Ra2PdZrO6 [R3m, #160] by DFT (r2SCAN) (remark: without LO-TO splitting) -> ω_max(Γ) 785 cm-1
K2(IO3)(NO3) [R3, #146] by DD-r2SCANH with spin-orbit coupling -> offset of the lowest direct gap above the band gap computed with DD-r²SCANH 0.02 eV
GaTi4N3 [P6_3/mmc, #194] by DFT (r2SCAN) -> signed spin polarisation of the current (majority +, minority −) 0.0 %, ħω_p (minimum over directions) 1.73 eV, largest plasma energy ħω_p along any direction 1.82 eV, resistivity scaling figure of merit ρ0 × λ 49.5 10⁻¹⁶ Ω m², (ρλ)_min (best transport axis) 47.0 10⁻¹⁶ Ω m², ρλ along the worst axis 50.8 10⁻¹⁶ Ω m²
W2Sb3O9(BO3) [P1, #1] by r2SCAN with independent particles and HSE06's gap -> independent-particle electronic dielectric constant 4.33, Abbe coefficient 19.0, difference in optical absorption threshold between polarizations 0.14 eV, photovoltaic efficiency limit for an absorber thickness of 500 nm 0.4 %, α(589 nm) 0.00 per μm